{"formula": "Lu2CrTaO7", "sg": "P4122", "xc": "r²SCAN+U", "formation energy [eV per atom]": -3.39}
{"formula": "Lu3TaO7", "sg": "C2221", "xc": "r2SCAN meta-GGA", "formation energy [eV per atom]": -3.66}
{"formula": "CsLaSiO4", "sg": "P212121", "xc": "r2SCAN meta-GGA", "formation energy [eV per atom]": -3.08}
{"formula": "Tm3As2S3", "sg": "Amm2", "xc": "r²SCAN+rVV10", "formation energy [eV per atom]": -1.92}